When the reaction IrCp(CO)2* → IrCp(CO)* + CO* on Ir(111) precovered with 1.9 (Cp) per nm² (surface cell area 1.61 nm²) is calculated with RPBE//rev-vdW-DF2 (remark: the layer has a lower arrangement that the search missed; the top lies below the separated reactants or products), the transition-state energy referenced to the vapour-phase reactant is -0.75 eV and the TS energy shift, covered minus clean surface, gas-referenced is 0.68 eV. When MoO2F2(ads) → MoO2F(ads) + F(ads) on Mo(110) at a CO precoverage of 10.7 nm⁻² (surface cell area 1.12 nm²) is calculated with rev-vdW-DF2 (remark: this method missed its lab check on clean surfaces' barriers; the barrier may be too high, as the path starts above the reactants' lowest state; the layer rearranges into a higher form than its reference, and a lower one may exist; any barrier to entering the layer is left out), the transition-state energy referenced to the vapour-phase reactant is -1.01 eV. When the reaction Ru(dmpd)2* → Ru(CH3C(CH)CHC(CH2)CH3)(dmpd)* + H* on Ru(0001) precovered with 10.1 H per nm² (1.59 nm² cell, dmpd: 2,4-dimethylpentadienyl) is calculated with rev-vdW-DF2 (remark: this method missed its lab check on clean surfaces' barriers; the search may have missed a lower arrangement of the layer; any barrier to entering the layer is left out), the transition-state energy referenced to the vapour-phase reactant is -0.83 eV. When the reaction Ti(CH3)2Cp2* → Ti(CH3)2(Cp)* + (Cp)* on Si-terminated C54-TiSi2(111) precovered with 5.5 I per nm² (surface cell area 1.82 nm²) is calculated with rev-vdW-DF2 (remark: this method missed its lab check on clean surfaces' barriers; DFT didn't follow the whole path), the transition-state energy referenced to the vapour-phase reactant is 0.90 eV. We ran rev-vdW-DF2 on CO2* scission to CO* + O* on Si-terminated Mo3Si (110) precovered by 17.0 O nm⁻² (surface cell area 1.35 nm²) (remark: this method missed its lab check on clean surfaces' barriers; the layer has a lower arrangement that the search missed; the surface itself rearranges; counts from the reactant's rearranged layer; the top may be too high, as its layer is in a higher form than the reactant's; the search may have missed a lower arrangement of the layer; may include a further rebuilding of the surface) and found that its transition-state energy referenced to the vapour-phase reactant is 1.48 eV. When the reaction Mo(N(CH3)2)4* → Mo(N(CH3)2)3* + N(CH3)2* on Si-terminated tetragonal MoSi2(112) precovered with 4.8 H per nm² (surface cell area 1.65 nm²) is calculated with rev-vdW-DF2 (remark: this method missed its lab check on clean surfaces' barriers; the saddle has no imaginary mode on a rigid slab; the surface itself rearranges; any barrier to entering the layer is left out), the transition-state energy referenced to the vapour-phase reactant is -2.76 eV. When the reaction AlH3(N(CH3)3)* → AlH2(N(CH3)3)* + H* on Rh(111) precovered with 1.9 acac per nm² (1.57 nm² cell, acac: acetylacetonate) is calculated with r²SCAN+rVV10//rev-vdW-DF2 (remark: the same calculation in rev-vdW-DF2 missed its lab check on clean surfaces' barriers; the slab's lower magnetic state isn't used), the transition-state energy referenced to the vapour-phase reactant is -4.24 eV. When the reaction RuF5* → RuF4* + F* on Al-terminated RuAl(100) precovered with 22.3 Ru per nm² (1.07 nm² cell) is calculated with RPBE//rev-vdW-DF2 (remark: the layer has a lower arrangement that the search missed; counts from the reactant's rearranged layer; the layer is metastable; further bonds break past the saddle), the transition-state energy referenced to the vapour-phase reactant is -3.31 eV and the TS energy shift, covered minus clean surface, gas-referenced is 3.90 eV. When the reaction Ni(tmeda)Cl2* → NiCl2* + tmeda* on Al/Ni-terminated NiAl(110) precovered with 5.5 C2H5 per nm² (1.64 nm² cell, tmeda: tetramethylethylenediamine) is calculated with r²SCAN+rVV10//rev-vdW-DF2 (remark: the same calculation in rev-vdW-DF2 missed its lab check on clean surfaces' barriers; the layer has a lower arrangement that the search missed; the search may have missed a lower arrangement of the layer; any barrier to entering the layer is left out; DFT didn't follow the whole path; may be bound too weakly, as this method favours another spin), the transition-state energy referenced to the vapour-phase reactant is 0.02 eV. When Si2Cl6* dissociation to 2 SiCl3* on CoSi(100) (mixed Co/Si termination) with a CH2CHCH2 coverage of 2.6 nm⁻² (surface cell area 1.17 nm²) is calculated with rev-vdW-DF2 (remark: this method missed its lab check on clean surfaces' barriers), the transition-state energy referenced to the vapour-phase reactant is -0.08 eV and the TS energy shift, covered minus clean surface, gas-referenced is 1.42 eV. When the reaction Pt(CH3)3(Cp)* → Pt(cyclo[CCHCHCHCH])(CH3)3* + H* on Si-terminated PtSi(011) (axes b < a < c) precovered with 2.5 H per nm² (surface cell area 1.58 nm²) is calculated with optB88-vdW//rev-vdW-DF2 (remark: the same calculation in rev-vdW-DF2 missed its lab check on clean surfaces' barriers; any barrier to entering the layer is left out), the transition-state energy referenced to the vapour-phase reactant is -0.25 eV. We ran optB88-vdW//rev-vdW-DF2 on the dissociation of adsorbed SiH2I2 into adsorbed SiHI2 and H on the F-covered, Si-terminated TaSi2(10-12) surface (15.7 F nm⁻²) (surface cell area 1.53 nm²) (remark: the same calculation in rev-vdW-DF2 missed its lab check on clean surfaces' barriers; the layer has a lower arrangement that the search missed; the surface itself rearranges; the layer rearranges into a lower form than its reference; the search may have missed a lower arrangement of the layer; may include a further rebuilding of the surface) and found that its transition-state energy referenced to the vapour-phase reactant is 0.47 eV. When the reaction AlH3(N(CH3)3)* → AlH3* + N(CH3)3* on Al-terminated Al3Ti(110) precovered with 10.0 Cl per nm² (surface cell area 1.4 nm²) is calculated with RPBE//rev-vdW-DF2 (remark: the layer has a lower arrangement that the search missed; the barrier may be too high, as the path starts above the reactants' lowest state; the saddle has no imaginary mode on a rigid slab; the surface itself rearranges; the layer rearranges into a higher form than its reference, and a lower one may exist; may include a further rebuilding of the surface), the transition-state energy referenced to the vapour-phase reactant is 2.02 eV and the TS energy shift, covered minus clean surface, gas-referenced is 2.19 eV. When the reaction CO2* → CO* + O* on Al/Co-terminated CoAl(110) precovered with 6.6 CO per nm² (0.91 nm² cell) is calculated with rev-vdW-DF2 (remark: this method missed its lab check on clean surfaces' barriers; the layer rearranges into a higher form than its reference, and a lower one may exist; any barrier to entering the layer is left out), the transition-state energy referenced to the vapour-phase reactant is -0.34 eV. When cleavage of TaF5* into TaF4* + F* on an Al3Ta(110) slab terminated by Al and pre-covered by 7.2 CH3 per nm² (surface cell area 1.4 nm²) is calculated with RPBE//rev-vdW-DF2 (remark: the layer has a lower arrangement that the search missed; the saddle has no imaginary mode on a rigid slab; the layer rearranges into a lower form than its reference; any barrier to entering the layer is left out), the transition-state energy referenced to the vapour-phase reactant is 1.94 eV. When the reaction Si3H8* → SiH3SiH2SiH2* + H* on Si-terminated MnP-type RhSi(011) (axes b < a < c) precovered with 4.4 PF3 per nm² (surface cell area 1.58 nm²) is calculated with optB88-vdW//rev-vdW-DF2 (remark: the same calculation in rev-vdW-DF2 missed its lab check on clean surfaces' barriers; the saddle has no imaginary mode on a rigid slab; any barrier to entering the layer is left out), the transition-state energy referenced to the vapour-phase reactant is -0.41 eV. We ran r²SCAN+rVV10//rev-vdW-DF2 on the splitting of surface-bound Ni(CH2CHCH2)2 into surface-bound Ni(CH2CHCH2)(CH2CHCH) and H on the Ni/Si-terminated (111) face of NiSi already carrying 5.2 adsorbed chlorine atoms per square nanometer (surface cell area 1.16 nm²) (remark: the same calculation in rev-vdW-DF2 missed its lab check on clean surfaces' barriers; the barrier may be too high, as the path starts above the reactants' lowest state; the layer rearranges into a higher form than its reference, and a lower one may exist; the search may have missed a lower arrangement of the layer) and found that its transition-state energy referenced to the vapour-phase reactant is -0.69 eV. We ran rev-vdW-DF2 on the reaction SiH3Cl* → SiH2Cl* + H* on Si-terminated IrSi(011) (axes b < a < c) precovered with 10.2 F per nm² (surface cell area 1.57 nm²) (remark: this method missed its lab check on clean surfaces' barriers; the layer has a lower arrangement that the search missed; the saddle has no imaginary mode on a rigid slab; the surface itself rearranges; counts from the reactant's rearranged layer; the top may be too high, as its layer is in a higher form than the reactant's; the search may have missed a lower arrangement of the layer; may include a further rebuilding of the surface; any barrier to entering the layer is left out; DFT didn't follow the whole path) and found that its transition-state energy referenced to the vapour-phase reactant is -0.24 eV.